Calculated properties

Formula  Space group  System  Method  r2SCAN work of adhesion to Zn(0001) [J m⁻²]  Wetting ratio with the zinc (0001) surface calculated using the r²SCAN meta-GGA
Ni7Mo9P6  P-1  partner: Zn(0001), face: (0 1 0)  r²SCAN  2.32  2.977